At the r2SCAN+rVV10 level, CsInS2 in C2/c shows a weighted surface energy of the Wulff shape of 0.41 J/m2, a dominant facet family's share of the equilibrium crystal shape (ECS) area of 28 %, an equilibrium crystal shape (ECS) flatness of 1.47, an equilibrium crystal shape (ECS) elongation of 1, an ECS sphericity of 0.92 and a formation energy at a particle size of 5 nm of -1.107 eV per atom.
At the r2SCAN+rVV10 level, RbNa2Th6Mg8P8N6H in I4/mmm shows a weighted surface energy of the Wulff shape of 0.62 J/m2, a dominant facet family's share of the equilibrium crystal shape (ECS) area of 67 %, an equilibrium crystal shape (ECS) flatness of 4.2, an equilibrium crystal shape (ECS) elongation of 1, an ECS sphericity of 0.65 and a formation energy at a particle size of 5 nm of -1.145 eV per atom.
At the r2SCAN+rVV10 level, ordered Cs0.5Li0.5Sn in Fd-3m shows a weighted surface energy of the Wulff shape of 0.36 J/m2, an equilibrium crystal shape (ECS) flatness of 1, an equilibrium crystal shape (ECS) elongation of 1, an ECS sphericity of 0.93 and a formation energy at a particle size of 5 nm of -0.263 eV per atom.
According to r²SCAN, Nb5Ge3 in P4mm has a weighted surface energy of the Wulff shape of 1.35 J/m2, a dominant facet family's share of the equilibrium crystal shape (ECS) area of 50 %, an equilibrium crystal shape (ECS) flatness of 2, an equilibrium crystal shape (ECS) elongation of 1, an ECS sphericity of 0.80 and a formation energy at a particle size of 5 nm of -0.067 eV per atom.
According to r2SCAN+rVV10, Hf10PdZn3Pb2 in Amm2 has a weighted surface energy of the Wulff shape of 0.69 J/m2, a dominant facet family's share of the equilibrium crystal shape (ECS) area of 76 %, an equilibrium crystal shape (ECS) flatness of 5.86, an equilibrium crystal shape (ECS) elongation of 1, an ECS sphericity of 0.57 and a formation energy at a particle size of 5 nm of -0.030 eV per atom.
At the r2SCAN+rVV10 level, Ta26W3Bi in P4/mmm shows a weighted surface energy of the Wulff shape of 0.71 J/m2, a dominant facet family's share of the equilibrium crystal shape (ECS) area of 83 %, an equilibrium crystal shape (ECS) flatness of 9.03, an equilibrium crystal shape (ECS) elongation of 1 and an ECS sphericity of 0.46.
At the r²SCAN level, Hg2Zr8N7 in P-3m1 shows a weighted surface energy of the Wulff shape of 1.35 J/m2, a dominant facet family's share of the equilibrium crystal shape (ECS) area of 54 %, an equilibrium crystal shape (ECS) flatness of 1.82, an equilibrium crystal shape (ECS) elongation of 1 and a formation energy at a particle size of 5 nm of -1.457 eV per atom.
At the r²SCAN level, NdRuGeF in P4/nmm (face: (0 0 1)) shows a weighted surface energy of the Wulff shape of 1.16 J/m2, a dominant facet family's share of the equilibrium crystal shape (ECS) area of 29 %, an equilibrium crystal shape (ECS) flatness of 1.66, an equilibrium crystal shape (ECS) elongation of 1, an ECS sphericity of 0.90 and a formation energy at a particle size of 5 nm of -1.733 eV per atom.
According to r2SCAN+rVV10, Bi8InSe12 in P-3m1 has a weighted surface energy of the Wulff shape of 0.31 J/m2, a dominant facet family's share of the equilibrium crystal shape (ECS) area of 44 %, an equilibrium crystal shape (ECS) flatness of 2.27, an equilibrium crystal shape (ECS) elongation of 1, an ECS sphericity of 0.85 and a formation energy at a particle size of 5 nm of -0.315 eV per atom.
According to r²SCAN, LiMgHf2B5 in P-3m1 has a weighted surface energy of the Wulff shape of 0.81 J/m2, a dominant facet family's share of the equilibrium crystal shape (ECS) area of 77 %, an equilibrium crystal shape (ECS) flatness of 7.29, an equilibrium crystal shape (ECS) elongation of 1, an ECS sphericity of 0.52 and a formation energy at a particle size of 5 nm of -0.619 eV per atom.
According to r²SCAN, open-framework Si (Si24) has a weighted surface energy of the Wulff shape of 1.28 J/m2, a dominant facet family's share of the equilibrium crystal shape (ECS) area of 22 %, an equilibrium crystal shape (ECS) flatness of 1.06, an equilibrium crystal shape (ECS) elongation of 1.15, an ECS sphericity of 0.96 and a formation energy at a particle size of 5 nm of 0.328 eV per atom. When Si (Fd-3m) is measured, the surface energy is 1.23 J/m² ({111} implied).
At the r2SCAN+rVV10 level, KYGeS3 in P2_1/m shows a weighted surface energy of the Wulff shape of 0.35 J/m2, a dominant facet family's share of the equilibrium crystal shape (ECS) area of 46 %, an equilibrium crystal shape (ECS) flatness of 1.75, an equilibrium crystal shape (ECS) elongation of 1.28, an ECS sphericity of 0.81 and a formation energy at a particle size of 5 nm of -1.459 eV per atom.
According to r2SCAN+rVV10, Ti6CoSi2 in P-62m (face: (0 0 1)) has a weighted surface energy of the Wulff shape of 2.44 J/m2, a dominant facet family's share of the equilibrium crystal shape (ECS) area of 38 %, an equilibrium crystal shape (ECS) flatness of 1.06, an equilibrium crystal shape (ECS) elongation of 1, an ECS sphericity of 0.97 and a formation energy at a particle size of 5 nm of -0.269 eV per atom.
According to r²SCAN, Ca4PtO6 in R-3c has a weighted surface energy of the Wulff shape of 1.17 J/m2, a dominant facet family's share of the equilibrium crystal shape (ECS) area of 54 %, an equilibrium crystal shape (ECS) flatness of 1, an equilibrium crystal shape (ECS) elongation of 1.54, an ECS sphericity of 0.92 and a formation energy at a particle size of 5 nm of -2.457 eV per atom.
According to r²SCAN, La2WO6 in P212121 has a weighted surface energy of the Wulff shape of 0.84 J/m2, a dominant facet family's share of the equilibrium crystal shape (ECS) area of 31 %, an equilibrium crystal shape (ECS) flatness of 1.09, an equilibrium crystal shape (ECS) elongation of 1.02, an ECS sphericity of 0.92 and a formation energy at a particle size of 5 nm of -3.172 eV per atom.
At the r²SCAN level, Y8ThC2N4F6 in C2/m shows a weighted surface energy of the Wulff shape of 0.56 J/m2, a dominant facet family's share of the equilibrium crystal shape (ECS) area of 61 %, an equilibrium crystal shape (ECS) flatness of 3.97, an equilibrium crystal shape (ECS) elongation of 1.09, an ECS sphericity of 0.64 and a formation energy at a particle size of 5 nm of -2.468 eV per atom.